MgCdRh₂Ge (space group Cm)
functional: PET-OMat-S (machine-learned potential)
maximum phonon frequency at Γ (simulation cell): 306.1 cm-1
formation energy referenced to the Immm phases of Mg₂Rh₂Ge and Cd₂Rh₂Ge: -2.000 meV per atom

Ba₄ZnCdAs₄ (space group Cm)
functional: PBEsol0
calculated direct band gap: 1.560 eV

KNaYScS₄ (space group P2/m)
functional: GGA-PBEsol
bulk modulus K: 50 GPa

CaPd₂Ga₃ (space group P6/mmm)
functional: GGA-PBEsol
electron-phonon resistivity at 300 K: 23 μΩ cm

Au₆TeO₆ (space group R3̄)
functional: GGA-PBEsol
formation enthalpy: -0.1 eV atom⁻¹

Pb₅Se₄Te (space group R3̄m)
functional: GGA-PBEsol
formation enthalpy: -0.5 eV atom⁻¹

TiRh5 (space group Cmmm), at 5 GPa
functional: r²SCAN
distance from Ti to its farthest first-shell neighbor: 2.691 Å
volumetric strain: -1.832 %

MgCd₂ZnO₄ (space group R3m), sheared by +5.4% between the [0001] and [112̄0] axes
functional: r²SCAN
remark: without LO-TO splitting
ω_max(Γ): 612 cm-1